According to LDA, Na at the Cd position (NaCd) in cadmium tin diphosphide chalcopyrite (1 in 10) (remark: doubtful: it includes the strain energy of another functional's geometry) has a substitution energy of 0.80 eV. According to HSE06, S at the O position (SO) (6-fold site) in MgSr<sub>2</sub>BaSi<sub>2</sub>O<sub>8</sub> (space group P-3m1) (1 in 24) has a lattice constant a of 5.637 Å, a lattice constant c of 7.045 Å, a mean distance from the doped site to its nearest neighbour of 2.080 Å and a change in volume per atom of 4.125 %.